First-principles data

When copper at the gold position (3-fold site) in Sr3Au4Al2 (space group C2/m) (site fraction 1/12) is calculated with DFT-r2SCAN, the density of states N(E) averaged over approximately E_F ± 0.4 eV is 0.512 states/eV per atom. We ran DFT (LDA) on Zr6SiSb2 (space group P31m) and found that its density of states N(E) averaged over approximately E_F ± 0.4 eV is 0.651 states/eV per atom.